Computed values

PBEsol run on Al2O3: α-Al2O3 with 1 O and 1 H added, in charge state −1, structure 6d7784 finished: energy difference ΔE with respect to the starting configuration = -0.34 eV
DFT (r2SCAN) run on HeY3Zr5C7 (space group Pmmm) finished: crystal density = 5.86 g cm⁻³, cohesion energy = 6.48 eV/atom, electronic DOS g(EF) = 0.236 per eV per atom
DFT (r2SCAN) run on LaCd3P3 (space group Pnma) finished: magnetic moment per atom = 0.00 Bohr magnetons per atom
DFT (r2SCAN) run on hexagonal ThRhP (space group P63/mmc) finished: theoretical band gap = 0.00 eV